Calculated properties

Formula; Space group; Case; Functional; Result
MgSn2P2; R-3m; -; DFT (PBEsol); energy of formation -0.26 eV/atom
Mg5HgS4Se2; P3m1; (11-20) in-plane biaxial strain of -4.5%; MGGAC; "onset of strong absorption (10 per μm) 4.213 eV; reflectance at 589 nm 14.30 %; refractive index at 589 nm 2.216; extinction coefficient at 589 nm 0.005; refractive index at 193 nm 2.847; extinction coefficient at 193 nm 0.771"